Calculated properties

ωB97X-D3(BJ) gives gaseous SiF3(OiPr)⁻ (doublet, anion of: trifluoro(isopropoxy)silane) (remark: the ion is at best metastable) a highest Hirshfeld spin population among the fluorine atoms of 0.11 and an OiPr spin population (Hirshfeld) of 0.05.
ωB97X-D3(BJ) predicts that gaseous HfF4(PH3)⁻ (doublet, anion of: tetrafluoro(phosphine)hafnium) has a highest Hirshfeld spin population among the fluorine atoms of 0.03 and a Hirshfeld spin population (Nα − Nβ) of the phosphine moiety of 0.53.
ωB97X-D3(BJ) gives gaseous CF3NO⁻ (doublet, anion of: trifluoronitrosomethane) a highest Hirshfeld spin population among the fluorine atoms of 0.02, a Hirshfeld Nα − Nβ for the C atom of 0.06, a Hirshfeld Nα − Nβ for the N atom of 0.41 and a Hirshfeld Nα − Nβ for the O atom of 0.48.
ωB97X-D3(BJ) predicts that gaseous WF5(OiPr)⁺ (doublet, cation of: pentafluoro(isopropoxo)tungsten) (remark: the ion is at best metastable) has a highest Hirshfeld spin population among the fluorine atoms of 0.01 and an OiPr spin population (Hirshfeld) of 0.96.
ωB97X-D3(BJ) predicts that gaseous RuF3Cl⁻ (quartet, anion of: chlorotrifluororuthenium) has a highest Hirshfeld spin population among the fluorine atoms of 0.14 and a Hirshfeld Nα − Nβ for the Cl atom of 0.12.
ωB97X-D3(BJ) predicts that gaseous SiF3(OiPr)⁺ (doublet, cation of: trifluoro(isopropoxy)silane) has a highest Hirshfeld spin population among the fluorine atoms of 0.01 and an OiPr spin population (Hirshfeld) of 0.97.
ωB97X-D3(BJ) gives gaseous SiF3(NHtBu)⁻ (doublet, anion of: (tert-butylamino)trifluorosilane) (remark: the ion is at best metastable) a highest Hirshfeld spin population among the fluorine atoms of 0.10 and a Hirshfeld spin population on the tert-butylamido ligand of 0.06.
ωB97X-D3(BJ) gives gaseous CHF2CF2CH2F⁺ (doublet, cation of: 1,1,2,2,3-pentafluoropropane) a highest Hirshfeld spin population among the fluorine atoms of 0.09, an unpaired spin population on the CH2 group from Hirshfeld analysis of 0.08, a Hirshfeld spin on the C not bound to H of 0.24 and an unpaired spin population on the CH group from Hirshfeld analysis of 0.31.